A vacancy on the germanium sublattice (V_Ge) in rutile germania (charge 0, spin 1, about Cs symmetry, nucleus: Ge with 6 O at 1.78 to 2.13 Å, 2.83 Å from the atom with the most spin) was studied in r²SCAN on HSE06 geometries (remark: a lower, rearranged state exists; the state is in doubt; the ground state is unsure), where its net spin on the atom (in its Voronoi cell) equals 0.011 electrons.